Calculated properties

Calculations on C-doped Σ11 (113)[1-10] symmetric tilt grain boundary in fcc Cu (1 solute atom per 0.85 nm²) with DFT (r2SCAN) (remark: not checked against measurements) yield an E(solute at its most stable site on either fracture surface) − E(solute on an interstitial site in bulk Cu) of -0.81 eV.